Computed values

Compound, Space group, Functional, Real relative permittivity (n² − k²) at 633 nm, Imaginary part of the dielectric constant at a wavelength of 633 nm
NdNi2P2, I4/mmm, r²SCAN, 1.1, 15
InCdAuCa, "Cmc2_1, no. 36", r²SCAN, -0.66, 19
Au3ZnGa2, Pmmn, r²SCAN, -12, 31
Ti2MnCo, P4/mmm, r²SCAN, 18, 36
In2Pt3Rh, "Pmc2_1, no. 26", r²SCAN, -5.8, 23
AgCu4Er, "F-43m, no. 216", r²SCAN, -1.5, 22
La2Pd3Zn2, Cmcm, r²SCAN, -3.4, 14
Ga2Ir2Y, "I4/mmm, no. 139", r²SCAN, -1.9, 21
RuTaSi, "Ima2, no. 46", r²SCAN, 13, 26
La6AsTe3S2, "C2/m, no. 12", r²SCAN+rVV10, 1.4, 2.4
Ti2CBi, "Pmmn, no. 59", r²SCAN+rVV10, 5.9, 16
AgPd3La2Si4, "P-4m2, no. 115", r²SCAN, -1.7, 15
AlAuSc4C2, "P-6m2, no. 187", r²SCAN, 7.6, 18
Rh6Mg5Te, "Cmmm, no. 65", r²SCAN, -2.4, 20
GaZn2Mg3Y3, "P-62m, no. 189", r²SCAN, -7.0, 22
SrRu4P3, P4/mmm, r²SCAN, -1.3, 14
Rh4MgSr, "F-43m, no. 216", r²SCAN, -17, 15
LaAu3Al4, P4/mmm, r²SCAN, -5.0, 9.6
Cu2SrAs2, "I4/mmm, no. 139", r²SCAN, -0.94, 8.5
FeTa3Zr2, "P6_3/mmc, no. 194", r²SCAN, -3.6, 27
Zn3RhBa2, "Fmmm, no. 69", r²SCAN, -5.4, 15
Ga2Cu2Pt, "C2/m, no. 12", r²SCAN, -7.7, 17
In3La2Ge3, "Pmmm, no. 47", r²SCAN, -16, 20
GaPt12Zr3, "P4/mmm, no. 123", r²SCAN, 8.4, 39